Simulation summary

Calculations on a Gd-on-La substitution in tetragonal LaRhBN (P4/nmm) (1/8 substitution) with PBEsol yield a lattice parameter a of 3.822 Å, a cell length c of 7.439 Å, an avg. dopant–NN distance (13 neighbors) of 2.877 Å and a ΔV_atom/V_atom of -0.965 %. Calculations on a sheet of In2S3 with PBEsol yield a lattice parameter a of 7.833 Å, a b lattice parameter of 12.74 Å and a height difference Δz between the highest and lowest atoms of 7.084 Å. With r²SCAN, we obtain for Zr substituting for Sc in YScRhNi (F-43m) (1 in 8) a lattice parameter a of 6.601 Å, an avg. dopant–NN distance (8 neighbors) of 2.807 Å and a ΔV_atom/V_atom of 0.384 %. With r²SCAN, we obtain for a Si-on-P substitution (site 2 of 3) in rhombohedral Ga₇N₄P₃ (R3m) (doped with 16.7% silicon) a lattice parameter a of 3.446 Å, a cell length c of 60.70 Å, an avg. dopant–NN distance (4 neighbors) of 2.361 Å and a ΔV_atom/V_atom of -0.111 %. With r²SCAN, we obtain for an In-on-Mn substitution in orthorhombic MgMnHfSe₄ (Imma) (1/4 substitution) a lattice parameter a of 7.876 Å, a b lattice parameter of 7.780 Å, a cell length c of 11.33 Å, an avg. dopant–NN distance (6 neighbors) of 2.770 Å and a ΔV_atom/V_atom of 0.844 %. Calculations on tetragonal SrNbO₃ (I4/mcm) with r²SCAN yield a lattice parameter a of 5.683 Å and a cell length c of 8.109 Å. Calculations on Ca substituting for Mg in MgRh2Pt (P4/mmm) (1 in 8) with r²SCAN yield a lattice parameter a of 3.891 Å, a cell length c of 3.891 Å, an avg. dopant–NN distance (12 neighbors) of 2.813 Å and a ΔV_atom/V_atom of 1.462 %. Calculations on tetragonal AlN (aluminum nitride) (P4₂/mnm) with HSE06 yield a lattice parameter a of 5.281 Å, a cell length c of 3.097 Å, a calculated density of 3.152 g/cc, a ⟨d_NN⟩ of 1.862 Å and a shortest interatomic distance of 1.862 Å. As measured, AlN (point group 6mm, P63mc) has a density of 3.26 g/cm³.